Simulation summary

compound  space group  functional  remark  result
chalcopyrite CuAlTe2  -  the study of doping limits (r²SCAN+rVV10, against HSE06's band edges)  -  n-type doping limit below the conduction-band bottom 1.44 eV; p-type doping limit above the valence-band top -0.32 eV
Co11Ga24Al  #139  r2SCAN  the magnetic order is undecided  largest atomic moment 0.52 μB; magnetisation 0.07 T; size of the spin polarisation at Fermi level 2 %
Ho2RuIr3 (10-11)  #194  r2SCAN  -  work function 3.45 eV
VW2B4 (112)  #71  r2SCAN  on (112), with the saddle 0.04 eV below the gas  barrier to splitting gaseous H2O in r2SCAN 0.00 eV